Simulation summary

Calculations on Ca4AuZn2 [I4/mmm] with r²SCAN yield an E<sub>f</sub> of -0.33 eV/atom.

With r²SCAN, we obtain for Ca2Ni4Ge3 [Cmce] a calcium electric field gradient (V<sub>zz</sub>) of 1.13 ×10²¹ V/m², an asymmetry parameter of the electric field gradient at Ca of 0.86, a size of the Ca NMR quadrupolar coupling C<sub>Q</sub> of 1.11 MHz and a highest nuclear quadrupole resonance frequency of calcium of 0.220 MHz.

With r²SCAN, we obtain for rhombohedral YSrS<sub>2</sub> [No. 166] an imaginary part of the interband dielectric function at 0.5 eV of 1.2, an imaginary part of the interband dielectric function at 0.75 eV of 1.8, an imaginary part of the interband dielectric function at 1 eV of 7.5, an imaginary part of the interband dielectric function at 1.25 eV of 3.2, an imaginary part of the interband dielectric function at 1.5 eV of 1.7 and an imaginary part of the interband dielectric function at 2 eV of 0.87.

Calculations on monoclinic Y<sub>6</sub>As<sub>2</sub>TeSe<sub>3</sub> [No. 12] with r2SCAN+rVV10 yield an average QTAIM charge of Y of 1.72 e, an average QTAIM charge of As of -2.03 e, an average QTAIM charge of Te of -1.47 e and an average QTAIM charge of Se of -1.60 e.

Calculations on hexagonal Al<sub>2</sub>CaO<sub>4</sub> with r²SCAN yield a B/G of 1.83, a longitudinal acoustic velocity of 7.06 km s⁻¹, a transverse speed of sound of 3.97 km s⁻¹, a mean sound speed of 4.42 km s⁻¹, a Debye temperature of 563 K and a minimum lattice thermal conductivity κ<sub>min</sub> of 1.5 W m⁻¹ K⁻¹.

Calculations on orthorhombic IrZr<sub>6</sub>N<sub>4</sub> [No. 63] with r²SCAN yield a real part of the dielectric constant at a wavelength of 633 nm of -7.5 and an ε<sub>2</sub> at 633 nm of 18.

With r2SCAN+rVV10, we obtain for trigonal Ca<sub>3</sub>Te<sub>2</sub>S [No. 164] an ab-plane hole mass of 0.49 m_0 and a c-axis hole effective mass of 1.1 m_0.

Calculations on AgCdTeBr [R3m] with r2SCAN+rVV10 shifted to the HSE06 gap yield a RI (long-wavelength limit) of 2.33, a high-frequency dielectric constant of 5.45, a refractive index n (λ = 589 nm) of 2.58, a birefringence Δn at long wavelengths of 0.097, a birefringence at a wavelength of 589 nm of 0.012 and an optical absorption edge at 1 μm⁻¹ (direct transitions only) of 1.76 eV.

Calculations on tetragonal Cu<sub>2</sub>Pd<sub>3</sub>V [No. 123] with r²SCAN yield a g(E<sub>F</sub>) of 0.65 per eV per atom.

Calculations on orthorhombic In<sub>16</sub>Pt<sub>7</sub>Dy<sub>2</sub> [No. 65] with r²SCAN yield a g(E<sub>F</sub>) of 0.40 per eV per atom.

Calculations on tetragonal GaAu<sub>3</sub>Ba [No. 107] with r²SCAN yield a mean Bader basin volume V<sub>Bader</sub> of Ba of 25.3 Å³, a mean Bader basin volume V<sub>Bader</sub> of Au of 25.8 Å³ and a mean Bader basin volume V<sub>Bader</sub> of Ga of 15.2 Å³.

With r²SCAN, we obtain for rhombohedral Sc<sub>6</sub>AsO<sub>12</sub> [No. 148] a magnetisation μ<sub>0M</sub> of 0.056 T and a Fermi-level spin polarization of -98 %.

Calculations on orthorhombic Ga<sub>5</sub>Pd<sub>2</sub>Y [No. 71] with r²SCAN yield a mean Bader basin volume V<sub>Bader</sub> of Y of 16.9 Å³, a mean Bader basin volume V<sub>Bader</sub> of Pd of 20.9 Å³ and a mean Bader basin volume V<sub>Bader</sub> of Ga of 16.5 Å³.

Calculations on orthorhombic AgPtPdY [No. 47] with r²SCAN yield a σ<sub>abs</sub>/V for a small spherical nanoparticle in water at λ = 400–700 nm of 13 μm²/μm³ and a σ<sub>abs</sub>/V for a small spherical nanoparticle in water at λ = 700–1350 nm of 3.8 μm²/μm³.

With r2SCAN shifted to the HSE06 gap, we obtain for trigonal Sr<sub>6</sub>N<sub>3</sub>H<sub>2</sub>Cl [No. 164] a RI (long-wavelength limit) of 2.15, a high-frequency dielectric constant of 4.61, a refractive index n (λ = 589 nm) of 2.30, a birefringence Δn at long wavelengths of 0.040, a birefringence at a wavelength of 589 nm of 0.066 and a reciprocal dispersive power of 8.4.

Calculations on NiPt6Ga2 [C2/m] with r²SCAN yield a nickel electric field gradient (V<sub>zz</sub>) of -2.94 ×10²¹ V/m², an asymmetry parameter of the electric field gradient at Ni of 0.13, a size of the Ni NMR quadrupolar coupling C<sub>Q</sub> of 11.5 MHz, a highest nuclear quadrupole resonance frequency of nickel of 5.78 MHz, a gallium electric field gradient (V<sub>zz</sub>) of 3.22 ×10²¹ V/m² and an asymmetry parameter of the electric field gradient at Ga of 0.75.

Calculations on tetragonal HfCaLi<sub>2</sub>F<sub>8</sub> [No. 82] with r²SCAN yield a mean Bader basin volume V<sub>Bader</sub> of Li of 3.1 Å³, a mean Bader basin volume V<sub>Bader</sub> of Ca of 11.0 Å³, a mean Bader basin volume V<sub>Bader</sub> of Hf of 9.2 Å³ and a mean Bader basin volume V<sub>Bader</sub> of F of 13.7 Å³.

Calculations on Sr3RhSn3 [C2/m] with r²SCAN yield a mean Bader basin volume V<sub>Bader</sub> of Sr of 21.5 Å³, a mean Bader basin volume V<sub>Bader</sub> of Rh of 28.6 Å³ and a mean Bader basin volume V<sub>Bader</sub> of Sn of 39.8 Å³.

Calculations on ZrTaCo4 [F-43m] with r²SCAN yield an elastic shear modulus of 80.2 GPa, an E-modulus of 212 GPa, a negative ratio of transverse to axial strain of 0.32, a D<sub>calc</sub> of 10.5 g/cm3, a bulk modulus under hydrostatic loading of 199 GPa and a universal anisotropy of 0.22.

With r²SCAN, we obtain for orthorhombic WTiTlO<sub>5</sub>F [No. 46] an energy offset between the first and second valence bands of 0.00 eV.

Calculations on tetragonal Ba<sub>8</sub>As<sub>5</sub>Se [No. 82] with r2SCAN+rVV10 yield an elastic constant C<sub>11</sub> of 69.5 GPa, an elastic constant C<sub>12</sub> of 17.9 GPa, an elastic constant C<sub>13</sub> of 17.5 GPa, an elastic constant C<sub>33</sub> of 68.4 GPa, an elastic constant C<sub>44</sub> of 14.5 GPa and an elastic constant C<sub>66</sub> of 15.7 GPa.

With r²SCAN, we obtain for orthorhombic AlAu<sub>8</sub>Hf<sub>2</sub> [No. 71] a n(Hf 5d) per atom summed over filled states of 3.1, a centre of gravity of the occupied Hf 5d states with respect to the Fermi energy of -3.49 eV, a n(Au 5d) per atom summed over filled states of 9.6, a centre of gravity of the occupied Au 5d states with respect to the Fermi energy of -5.34 eV, a n(Al 3p) per atom summed over filled states of 2.6 and a centre of gravity of the occupied Al 3p states with respect to the Fermi energy of -4.52 eV.

With r²SCAN, we obtain for triclinic EuHP<sub>4</sub>O<sub>12</sub> [No. 2] a n(P 3p) per atom summed over filled states of 1.1, a VBM-referenced center of mass of the occupied P 3p partial DOS of -5.88 eV, a n(O 2p) per atom summed over filled states of 5.0 and a VBM-referenced center of mass of the occupied O 2p partial DOS of -3.00 eV.

With r²SCAN, we obtain for monoclinic GaH<sub>2</sub>P<sub>3</sub>O<sub>10</sub> [No. 14] an electron effective mass along b of 0.53 m_0, a m<sub>e</sub>* (6° from [100]) of 0.54 m_0 and a m<sub>e</sub>* at 6° from the ab-plane normal of 0.58 m_0.